Simulation summary

We ran r2SCAN+rVV10 on a 5-atom W cluster on hydroxylated α-Al2O3(0001), with 15.3 bridging OH per nm² (lowest flat-lying form) (remark: may include a change of the surface itself) and found that its shortest intracluster W–W distance is 2.25 Å, its shortest adsorbate–O(surface) distance is 2.18 Å, its Q_Bader of the cluster is 0.32 e, its total Hirshfeld spin moment of the cluster is 0.0 μ_B and its binding energy of the cluster to the surface, relative to the free cluster in the same frozen geometry (positive if bound) is 2.64 eV.